Calculated properties

| Crystal | Symmetry | Functional | Highest principal refractive index n<sub>max</sub> (532 nm) |
|---|---|---|---|
| BaPbTi<sub>2</sub>O<sub>6</sub> | P3m1 | r2SCAN with the gap of HSE06, with independent particles | 2.52 |